Calculated properties

Zn2Au10Ga9Sb9 [P3], far pair by r²SCAN => closest separation of the Zn atom pair 5.047 Å
Mg10Zn2Sc [P-1, triclinic], dopants far apart by r²SCAN => closest separation of the Zn atom pair 4.930 Å
Zn2Pt19Ag15 [P1, triclinic], two solute atoms near each other by r²SCAN => closest separation of the Zn atom pair 2.740 Å